Cu$_{4}$ZnCa in No. 65 was studied in PBEsol, where its ΔH$_{f}$ equals -0.15 eV/atom. Within MACE-MPA-0 (machine-learned potential), Tl$_{9}$SbAs$_{2}$S$_{9}$ in No. 156 is found to have a Tl$_{3}$AsS$_{3}$–Tl$_{3}$SbS$_{3}$ mixing energy (R3m endmembers as reference) of 2.969 meV/atom. Within PBE, Zn$_{2}$MgO$_{3}$ in No. 36 is found to have a lattice parameter along the a axis of 3.296 Å, a lattice parameter b of 17.03 Å, a unit cell dimension c of 5.249 Å, a volumetric mass density of 4.578 g/cm^3, an average nearest-neighbour interatomic distance of 1.991 Å and an average nearest-neighbor distance around Mg (CN = 4) of 1.986 Å. Within PBE, InGa2Al2PAs4 in Cm is found to have a ΔH$_{f}$ of -0.38 eV/atom.